At the r2SCAN level, KZr2Pt3As3 in #156 shows a magnetic moment per atom of 0.00 μB per atom.
According to LDA, HfZnSi in I4/mmm has a magnetic moment per atom of 0.00 μB per atom.
According to r2SCAN+rVV10, La3ZnGaSeS6 in #173 has a magnetic moment per atom of 0.00 μB per atom.
At the HSE06 level, Mg5Ta4O15 in P3c1 shows a magnetic moment per atom of 0.00 μB per atom.
According to r2SCAN+rVV10, Sr5Ir4As4Br2F4 in #107 has a magnetic moment per atom of 0.00 μB per atom.
At the r2SCAN level, Hf4ZrN4 in #87 shows a magnetic moment per atom of 0.00 μB per atom.
According to r2SCAN+rVV10, mitrofanovite Pt3Te4 has a magnetic moment per atom of 0.00 μB per atom.
At the r2SCAN level, Mo2CdB2 in #119 shows a magnetic moment per atom of 0.00 μB per atom.